DFT results

Compound	Symmetry	Theory	Remark	Highest zone-center phonon [cm⁻¹]
WMo3	R-3m	DFT-r2SCAN	without LO-TO splitting	274
BiSb₂Te₃	P-3m1, #164	r²SCAN+rVV10	without LO-TO splitting	176
CsPdAlF₆	Pnma, #62	DFT-r2SCAN	without LO-TO splitting	676
Cu6TaNbSe8	F-43m	DFT-r2SCAN	without LO-TO splitting	319